DFT results

- (101) Nb5Se4 surface (I4/m, #87), slab thickness = 12.9 Å: r²SCAN mean nearest-neighbor separation 2.620 Å, film thickness t from the outermost nuclear positions 11.78 Å, minimum interatomic distance 2.499 Å
- Fe2PtNi (R-3m), (10-10) surface, 4.5 Å film: PBEsol mean nearest-neighbor separation 2.414 Å, film thickness t from the outermost nuclear positions 4.351 Å, minimum interatomic distance 2.355 Å